DFT results

BEEF-vdW predicts that Ag2CuO4P (P1) (-1.6% [001] uniaxial strain) has a theoretical bandgap energy of 0.50 eV.

rev-vdW-DF2 gives BiFeO3 (P4mm) (+1.5% uniaxial strain along [100]) a net magnetization of 0.00 Bohr magnetons per atom. In experiments on BiFeO3 (perovskite), the saturation moment per atom is 0.01 μB (in a saturating field, 5 K, weak ferromagnetism of canted antiferromagnet, epitaxial film, SQUID magnetometry).

r2SCAN+rVV10 gives ZrTaGaC (P3m1) a theoretical bandgap energy of 0.00 eV.

PET-OMat-S (machine-learned potential) predicts that Ni2GeSi (P4/nmm) (-1.5% biaxial strain in the (001) plane) has a volume per atom of 12.2 Å3/atom.

GW (G0W0 from r2SCAN) predicts that H8Si (I-4m2) has a theoretical bandgap energy of 11.49 eV.

PBEsol+SOC gives La2NiO4 (I4/mmm) (remark: not the ground state) a density of electronic states g(E) within roughly 0.2 eV on either side of the Fermi level of 0.243 states/eV per atom, a maximum atom-resolved spin moment of 0.671 Bohr magnetons and a highest atom-resolved orbital moment mL in absolute value of 0.021 Bohr magnetons. As measured, La2NiO4 (phase not stated) has an ordered moment of 1.68 μB (for Ni, neutron diffraction).

r2SCAN meta-GGA gives HfNbO4 (C2/m) an average distance from the Nb site to its first coordination shell of 1.918 Å.

PET-OMat-S (machine-learned potential) predicts that CuGaIrZn (I-4m2) (biaxially strained by -1.2% in the (001) plane) has a volume per atom of 13.7 Å3/atom.

DFT (PBEsol) gives Al3InN6Y2 (P1) a ΔHf of -1.18 eV per atom.

HISS predicts that CN2Sc6 (C2/m) has a theoretical bandgap energy of 0.00 eV.

r2SCAN meta-GGA gives Mg2ScNi9 (R-3m) (+2% biaxial strain in the (0001) plane) a volume per atom of 12.9 Å3/atom.

DFT (PBEsol) gives Co2NiRh (Pmm2) (biaxially strained by +0.75% in the (001) plane) a volume per atom of 11.5 Å3/atom.

DFT (PBEsol) predicts that Ca3GeO5 (P-43m) has a bulk modulus of 103 GPa.

AM05 gives BrCl4InK4 (Cm) (biaxially strained by +1.2% in the (001) plane) a hole effective mass mh* harmonically averaged over directions of 1.025 m0.

PBEsol+DMFT gives Mn3Sn (P6_3/mmc) (at 4 GPa) a maximum dynamically screened moment of a d shell in the paramagnetic state of 1.923 Bohr magnetons and a largest instantaneous d-shell moment m_inst of 2.626 Bohr magnetons.

r2SCAN meta-GGA gives AgAuIn2 (P3m1) (at 1 GPa) (remark: doubtful: the cell's symmetry or starting geometry may have kept it from a lower structure) a volume per atom of 20.9 Å3/atom.

r2SCAN meta-GGA gives H2Pd (Fm-3m) a bulk modulus of 163 GPa.

DFT (PBEsol) gives CdCsF5Na2 (Immm) an energy at which optical absorption first reaches 10 per micrometre of 5.705 eV, a 589 nm reflectivity of 4.479 %, an optical constant n at 589 nm of 1.537, an absorption index k at 589 nm of 0.000, an optical constant n at 193 nm of 1.768 and an absorption index k at 193 nm of 0.324.

evGW0@r2SCAN gives Mg2SSeTe6Zn6 (Cm) a theoretical bandgap energy of 2.59 eV.

r2SCAN meta-GGA predicts that CaFeNiSi2 (I-4m2) has a volume per atom of 15.0 Å3/atom.

r2SCAN+D3(BJ) gives 3R-S2W (R3m) (uniaxial ε_[1-100] = +1.5%, ε⊥ = 0) a ΔE vs. the undeformed cell of 3.057 meV per atom and a uniaxial stress σ (positive in tension) of 3.695 GPa.

PET-OMat-S (machine-learned potential) predicts that AgCu3Ni2 (P4/mmm) has a bulk modulus of 146 GPa.

r2SCAN meta-GGA gives C3NSi2Ti8 (Cm) (+4.5% [001]/[010] shear strain) an average nearest-neighbor distance of 2.165 Å, a minimum distance from N to its nearest neighbors of 2.074 Å and a longest N–neighbour distance in the first coordination sphere of 2.235 Å.

DFT (PBEsol) gives Na3Se4Ta (I-42m) a volume per atom of 31.9 Å3/atom.

r2SCAN meta-GGA predicts that In3Te2 (R-3m) (at 2 GPa) has a volume per atom of 29.4 Å3/atom.

WC predicts that Bi2Se3 (R-3m) (at 2 GPa) has a density of electronic states g(E) within roughly 0.2 eV on either side of the Fermi level of 0.237 states/eV per atom.

DFT-LDA gives rutile-type O2Zr (remark: doubtful: it includes the strain energy of another functional's geometry) an energy relative to the Pbcn phase of 27.21 meV per atom.

r2SCAN meta-GGA predicts that IMgSbTe2 (C2/m) has an elastic-constant Debye temperature TD of 172.6 K.

r2SCAN meta-GGA gives OPb (Fm-3m) a polycrystalline longitudinal elastic wave velocity vl of 3.842 km/s, a transverse acoustic velocity vT in polycrystalline form of 1.973 km/s and an elastic-constant Debye temperature TD of 252.1 K.

r2SCAN meta-GGA predicts that BeZnSe2 (Cm) (+0.8% uniaxial strain along [010]) has an electron band mass of 0.19 m0.

r2SCAN meta-GGA predicts that GeRu (Pnma) has a volume per atom of 14.7 Å3/atom.

PET-MAD-S 1.6 (machine-learned potential) predicts that Li2RaSiSe4 (I-42m) (on the lattice of Li2RaGeSe4) has a C44 of 17.97 GPa, a ν (Hill average) of 0.287, a polycrystalline longitudinal elastic wave velocity vl of 3.417 km/s, a transverse acoustic velocity vT in polycrystalline form of 1.867 km/s and an elastic-constant Debye temperature TD of 205.5 K.